Rh at the Mo position in A15 trimolybdenum silicide (No. 223) (substitution level 1/24) was studied in LDA, where its density of states within about 0.4 eV of the Fermi level equals 0.552 states/eV per atom.